Simulation summary

Ag5VS4Cl2 in Amm2, orthorhombic
functional: r²SCAN
bulk elastic modulus: 52 GPa

Y3Ir2PtSn3 in P-62m, hexagonal
functional: r²SCAN
bulk elastic modulus: 124 GPa

CsReF6 in R-3, rhombohedral
functional: r²SCAN
bulk elastic modulus: 14 GPa

Y2Pd3CuGa4 in P-4m2, tetragonal
functional: r²SCAN
bulk elastic modulus: 110 GPa

NiSn(BO3)2 in R-3, rhombohedral
functional: r2SCAN+U
bulk elastic modulus: 176 GPa

Mg3Cu2 in P4/mbm
functional: r²SCAN
bulk elastic modulus: 64 GPa

BaPdGe in P213, cubic
functional: r²SCAN
bulk elastic modulus: 62 GPa

HgZn3O4 in Pmn21
functional: r²SCAN
bulk elastic modulus: 134 GPa

SnS in Cmc21, orthorhombic
functional: r2SCAN+rVV10
bulk elastic modulus: 29 GPa
measured: SnS (alpha): bulk modulus = 36.6 GPa

CrP3O9 in Cc, monoclinic
functional: r2SCAN+U
bulk elastic modulus: 68 GPa

Ba2PtZrO6 in Fm-3m
functional: r²SCAN
bulk elastic modulus: 174 GPa

Ba2SmReO6 in Fm-3m
functional: r²SCAN
bulk elastic modulus: 151 GPa

La3AuTe2 in C2/m, monoclinic
functional: r2SCAN+rVV10
bulk elastic modulus: 58 GPa

monoclinic CsHSO4
functional: r²SCAN
bulk elastic modulus: 18 GPa

IrB2 in Pmmn, orthorhombic
functional: r²SCAN
bulk elastic modulus: 291 GPa

Y5Sc in P-62m, hexagonal
functional: r²SCAN
bulk elastic modulus: 44 GPa

Mg3Ta2O8 in C2/c, monoclinic
functional: r²SCAN
bulk elastic modulus: 111 GPa

Sr3GeO in Pnma, orthorhombic
functional: r2SCAN+rVV10
bulk elastic modulus: 51 GPa

CaNi2Ga3 in Cmcm, orthorhombic
functional: r²SCAN
bulk elastic modulus: 96 GPa

Y5SbTe4 in I4/mmm, tetragonal
functional: r2SCAN+rVV10
bulk elastic modulus: 65 GPa

TlGdTe2 in R-3m, rhombohedral
functional: r2SCAN+rVV10
bulk elastic modulus: 35 GPa

Ni2RuAl3 in P4/mmm, tetragonal
functional: r²SCAN
bulk elastic modulus: 187 GPa

ZrNbSn in I4/mmm
functional: r²SCAN
bulk elastic modulus: 131 GPa

Sc3Ni11Ge4 in P63/mmc, hexagonal
functional: r²SCAN
bulk elastic modulus: 163 GPa

Rh5CuAl4 in P4/mmm, tetragonal
functional: r²SCAN
bulk elastic modulus: 213 GPa

Cr2Co21B6 in Fm-3m, cubic
functional: r²SCAN
bulk elastic modulus: 212 GPa

C34H32CoN6O6 in P-1, triclinic
functional: r2SCAN+rVV10
bulk elastic modulus: 18 GPa

Sr4Cu3Si in Pmm2, orthorhombic
functional: r²SCAN
bulk elastic modulus: 32 GPa

Ca3TaO6 in R-3, rhombohedral
functional: r²SCAN
bulk elastic modulus: 110 GPa

Rb2CaThSe4 in P2/m, monoclinic
functional: r2SCAN+rVV10
bulk elastic modulus: 37 GPa

PtSnO4 in Cmmm, orthorhombic
functional: r²SCAN
bulk elastic modulus: 227 GPa

MgAl2Se2S2 in R-3m, rhombohedral
functional: r2SCAN+rVV10
bulk elastic modulus: 38 GPa